{"compound": "In2B2AsP3", "space_group": "Fmm2", "method": "PBEsol+D3", "remark": "doubtful: it includes the strain energy of another functional's geometry", "mixing energy relative to InBAs2 and InBP2 in the P-4m2 structure [meV atom⁻¹]": 1.852}
{"compound": "InBAsP", "space_group": "I212121", "method": "PBEsol+D3", "remark": "doubtful: it includes the strain energy of another functional's geometry", "mixing energy relative to InBAs2 and InBP2 in the P-4m2 structure [meV atom⁻¹]": -0.505}